Calculated properties

isolated W adatom on Mo(110) / r²SCAN+rVV10 / shortest distance to an Mo atom at the most stable adsorption site 2.41 Å / adsorption height at the most stable site, measured from the clean surface's topmost atom 1.81 Å / net Bader charge at the lowest-energy adsorption site -0.21 e / magnitude of the Hirshfeld atomic spin population N↑ − N↓ of the adatom at the minimum-energy site 0.00 μ_B